Simulation summary

a Si dangling bond (backed by two Ge and one Si) near the interface of HfO2/SiO2 on Si0.75Ge0.25(001) strained to Si, 0.6 Å into the Si0.75Ge0.25 from interface 4, the lower (001) face of Si0.75Ge0.25 against SiO2, total charge 0, reaction: Si-F → bare Si + F in a nearby bond
functional: HISS + transition-state theory with a kT/h prefactor
remark: one path at one site in one model; more than one step, with one saddle converged; not checked against measurements
log₁₀ of the forward reaction rate constant, s⁻¹, at 125 °C: -21.5
log₁₀ of the forward reaction rate constant, s⁻¹, at 400 °C: -7.2
log10 k_rev [s⁻¹] at 125 °C: 3.9
log10 k_rev [s⁻¹] at 400 °C: 7.8

gallium dangling bond back-bonded to three nitrogen atoms near the interface of SiO2 on polar Al0.25Ga0.75N faces, 0.6 Å into the Al0.25Ga0.75N from interface 1, the metal face, (0001), of Al0.25Ga0.75N against SiO2, total charge 0, reaction: among the atoms of Ga-Cl + H2O, a step that breaks Al-Cl and forms Al-O
functional: HISS + transition-state theory with a kT/h prefactor
remark: one path at one site in one model; a more direct path may be much lower; the reactants have a lower arrangement; not checked against measurements
log₁₀ of the forward reaction rate constant, s⁻¹, at 125 °C: 9.4
log₁₀ of the forward reaction rate constant, s⁻¹, at 400 °C: 11.1